* cubic Rb3CrH6 in Fm-3m, cubic, substitutional strontium on the rubidium site (12-fold site), 1 of 12 replaced: DFT-PBEsol calculated max. energy gap near E_F 1.508 eV, calculated energy gap between occupied and unoccupied states 0.000 eV
* tetragonal Cd4ZnSeTe4 in I-4m2, tetragonal, substitutional indium on the cadmium site (next to 4 Te), 1 of 20 replaced: hybrid DFT (HSE06) calculated max. energy gap near E_F 1.291 eV, calculated energy gap between occupied and unoccupied states 0.000 eV